Calculated properties

NaYbCu2F8 (I422)
functional: r²SCAN+U
volume magnetization μ0M: 0.081 T

Sc2ZnSn2 (P4/mbm)
functional: r²SCAN
Zn quadrupolar coupling constant CQ (absolute value): 0.435 MHz
highest ν_NQR(Zn): 0.130 MHz
Vzz(Sn): -16.9 ×10²¹ V/m²
asymmetry parameter η of the Sn EFG tensor: 0.33